Computed values

[r²SCAN+rVV10] Janus monolayer SiGeS2 of SnS type with Si–S in the top sublayer and Ge–S in the bottom sublayer, with the polar displacement turned along the zigzag axis, on the polar form's lattice (remark: not checked against measurements; the gap closes away from the polar form, so it's sensitive to the k-mesh): E − E_polar = 1189.34 meV per 4-atom cell